Simulation summary

monoclinic manganese zinc oxide MnZn₅O₆ in Cm, No. 8 was studied in rigid-ion Morse (force field) (remark: not the ground state; without LO-TO splitting), where its highest zone-center phonon equals 658 cm-1.
Within MACE-MPA-0 (machine-learned potential), orthorhombic titanium platinum palladium germanide Ti₃PtPd₂Ge₃ in Amm2, No. 38 (remark: without LO-TO splitting) is found to have a highest zone-center phonon of 241 cm-1.
hexagonal Cu-Co-Ni compound CuCo₂Ni in P-6m2, No. 187 was studied in PET-OMat-S (machine-learned potential) (remark: without LO-TO splitting), where its highest zone-center phonon equals 279 cm-1.
Within PBE, monoclinic gold aluminum molybdenum oxide AuAlMo₂O₈ in P2, No. 3 (remark: without LO-TO splitting) is found to have a highest zone-center phonon of 779 cm-1.
trigonal GaAlAsSb in P3m1, No. 156 (uniaxially strained by +3.6% along [1-100]) was studied in PBE (remark: without LO-TO splitting), where its highest zone-center phonon equals 338 cm-1.
cubic Mg₄SnSiO₈ in F-43m, No. 216 was studied in PBEsol (remark: without LO-TO splitting), where its highest zone-center phonon equals 778 cm-1.
Within MACE-MPA-0 (machine-learned potential), PdPt3Ge2Si2 in Pm (remark: without LO-TO splitting) is found to have a highest zone-center phonon of 349 cm-1.
Within r2SCAN, KLaHfO4 in P4/nmm (remark: without LO-TO splitting) is found to have a highest zone-center phonon of 763 cm-1.